Formula  Symmetry  Functional  Result
La$_{2}$W$_{4}$PbSiGe$_{2}$C$_{2}$  I4mm, no. 107  HSE  elastic constant C$_{33}$ 248.8 GPa; elastic constant C$_{44}$ 80.24 GPa; ω$_{max}$(Γ) of the simulation cell 726.2 cm⁻¹; Hill-averaged Poisson ratio 0.248; polycrystalline longitudinal sound velocity 5.225 km s⁻¹; v$_{t}$ (polycrystal) 3.026 km s⁻¹
Sn2PtS6  P-31m  rVV10  elastic constant C$_{33}$ 30.54 GPa; elastic constant C$_{44}$ 7.93 GPa; ω$_{max}$(Γ) of the simulation cell 311.8 cm⁻¹; Hill-averaged Poisson ratio 0.263